formula	space group	case	theory	result
Ti5WRu6	Immm	Mössbauer hyperfine parameters of 99Ru	r²SCAN	mean isomer shift against Ru metal 0.02 mm/s
La2GaAl	P21/m	-	r²SCAN	nearest neighbours (Ga–Al) 2.62 Å; nearest neighbours (La–Ga) 3.26 Å
UPtGa5	P4/mmm	-	r²SCAN	electrons per atom (filled shells, U 6d) 3.1; band centre from the Fermi level (filled shells, U 6d) -3.64 eV; electrons per atom (filled shells, U 5f) 3.0; band centre from the Fermi level (filled shells, U 5f) -0.92 eV; electrons per atom (filled shells, Pt 5d) 8.8; band centre from the Fermi level (filled shells, Pt 5d) -4.61 eV
Sc5RhIr4	P4/mmm	-	r²SCAN	states at the Fermi level per eV per atom of its element (Sc 3d) 0.10; states at the Fermi level per eV per atom of its element (Rh 4d) 0.25; states at the Fermi level per eV per atom of its element (Ir 5d) 0.22